DFT results

At the r2SCAN+rVV10 level, the AbC/AcB structure of antiparallel (AP) bilayer HfSe<sub>2</sub> (under a vertical pressure of 8 GPa, sites lettered from the bottom, anions in capitals) (remark: not checked against measurements) shows a spacing of the atomic planes bounding the van der Waals gap of 2.627 Å, an electrostatic potential difference (vacuum above minus vacuum below) of 76.3 mV, a rigid-layer shear mode frequency of 24.6 cm⁻¹, a layer-breathing mode (LBM) frequency for rigid layers of 56.1 cm⁻¹, a change in average atomic-site electrostatic potential from the bottom layer to the top layer of 56.2 mV and an interlayer charge transfer (electrons moved from the lower to the upper layer) of -1.86 ×10¹² cm⁻².

At the LDA level, a 2 QL α-In<sub>2</sub>Se<sub>3</sub> film (AcBbA BcCaB from bottom to top, four-coordinate sides face to face) (at -2% biaxial strain, sites lettered from the bottom, anions in capitals) (remark: not checked against measurements; a layer's own planes slip at some shifts, so it may keep its form only by symmetry) shows a spacing of the atomic planes bounding the van der Waals gap of 2.932 Å, an electrostatic potential difference (vacuum above minus vacuum below) of -19.6 mV, a rigid-layer shear mode frequency of 12.2 cm⁻¹, a layer-breathing mode (LBM) frequency for rigid layers of 22.0 cm⁻¹ and a change in average atomic-site electrostatic potential from the bottom layer to the top layer of -21.3 mV.

According to optB86b-vdW, the AbC/AcB structure of antiparallel (AP) bilayer HfS<sub>2</sub> (under a vertical pressure of 4 GPa, sites lettered from the bottom, anions in capitals) (remark: not checked against measurements; sensitive to the choice of valence shells) has a spacing of the atomic planes bounding the van der Waals gap of 2.669 Å.

At the r2SCAN+rVV10 level, an R-type H-MoTe<sub>2</sub> homobilayer with AbA BcB registry (at -1% biaxial strain, sites lettered from the bottom, anions in capitals) (remark: not checked against measurements) shows a spacing of the atomic planes bounding the van der Waals gap of 3.596 Å, an electrostatic potential difference (vacuum above minus vacuum below) of -46.8 mV, a rigid-layer shear mode frequency of 14.1 cm⁻¹, a layer-breathing mode (LBM) frequency for rigid layers of 23.2 cm⁻¹, an energy difference between the two topmost valence bands at K of 54 meV and a change in average atomic-site electrostatic potential from the bottom layer to the top layer of -44.3 mV.

At the LDA level, the AbC/AcB structure of antiparallel (AP) bilayer SnSe<sub>2</sub> (under a vertical pressure of 1 GPa, sites lettered from the bottom, anions in capitals) (remark: not checked against measurements) shows a spacing of the atomic planes bounding the van der Waals gap of 2.586 Å, an electrostatic potential difference (vacuum above minus vacuum below) of 46.5 mV, a rigid-layer shear mode frequency of 24.9 cm⁻¹, a layer-breathing mode (LBM) frequency for rigid layers of 37.9 cm⁻¹ and a change in average atomic-site electrostatic potential from the bottom layer to the top layer of 54.0 mV.

According to LDA, the AbC/AcB structure of antiparallel (AP) bilayer PtSe<sub>2</sub> (under a vertical pressure of 2 GPa, sites lettered from the bottom, anions in capitals) (remark: not checked against measurements) has a spacing of the atomic planes bounding the van der Waals gap of 2.488 Å, an electrostatic potential difference (vacuum above minus vacuum below) of 127.5 mV, a rigid-layer shear mode frequency of 24.6 cm⁻¹, a layer-breathing mode (LBM) frequency for rigid layers of 41.8 cm⁻¹ and a change in average atomic-site electrostatic potential from the bottom layer to the top layer of 111.2 mV.